compound  space group  system  theory  remark  result
ZnMg5  Amm2  +3% biaxial strain in the (100) plane  DFT (LDA)  -  N(E) within ~0.2 eV of EF 0.353 states/eV per atom
PbPt5P  P4/mmm  +1.2% biaxial strain in the (110) plane  hybrid DFT (HSE06)  -  N(E) within ~0.2 eV of EF 0.250 states/eV per atom; strain energy Es 5.406 meV per atom; ⟨σ∥⟩ (tension positive) 4.236 GPa
Ti4Ru5Al  P4/mmm  +2.4% uniaxial strain along [100], other dimensions held  DFT-PBEsol  -  N(E) within ~0.2 eV of EF 0.261 states/eV per atom; strain energy Es 9.844 meV per atom; stress along the uniaxial loading direction (positive for tension) 9.704 GPa
BiAuSr  I4_1md  -  TM  -  N(E) within ~0.2 eV of EF 0.411 states/eV per atom
CoAsS3  C2/m  on the lattice of CoPS3  r2SCAN+rVV10  -  N(E) within ~0.2 eV of EF 0.120 states/eV per atom
Ga4AlLi3La2  P-4m2  -  DFT (r2SCAN)  -  N(E) within ~0.2 eV of EF 0.545 states/eV per atom
Mo4Ti5  P-3m1  +2.4% biaxial strain in the (10-10) plane  HSE03  -  N(E) within ~0.2 eV of EF 0.939 states/eV per atom; strain energy Es 12.44 meV per atom; ⟨σ∥⟩ (tension positive) 3.719 GPa
ordered W0.5Mo0.5N  P-6m2  -  TM  -  N(E) within ~0.2 eV of EF 0.536 states/eV per atom; mean Fermi speed 6.179 10⁵ m/s
MoRe2S6  -  free-standing 2D crystal  SCAN  -  N(E) within ~0.2 eV of EF 0.667 states/eV per atom
Zn2SnCuO4  Pmm2  -  DFT-PBEsol  -  N(E) within ~0.2 eV of EF 0.638 states/eV per atom; electron spin polarization in an energy window around EF -66.35 %; largest local magnetic moment (spin contribution) 0.515 μB
CaTcF6  R-3  -3% biaxial strain in the (0001) plane, other dimensions held  HLE17  doubtful: the average over energy may be far from the value at the Fermi level itself, and can even change the other way  N(E) within ~0.2 eV of EF 2.040 states/eV per atom
Ga4Nb3Ti  Pmm2  -  DFT (r2SCAN)  -  N(E) within ~0.2 eV of EF 0.382 states/eV per atom